Calculated properties

With PET-OMat-S (machine-learned potential), we obtain for In6TeSe2S12 (I4/m) an energy of mixing from In2TeS4 and In2SeS4 in the I4/m structure of 2.855 meV/atom.